Computed values

Compound & Symmetry & Functional & CBM effective mass [m_0] \\
\hline
Cs2CaSe2 & Ibam & LMBJ & 0.44 \\
CaAl2Si2O8 & P-3 & DFT-LDA & 0.46 \\
SnCu₂MgSeTe₃ & Cm & HSE06 hybrid DFT & 0.12 \\
Mg2TiGeO6 & R3 & DFT-LDA & 1.37 \\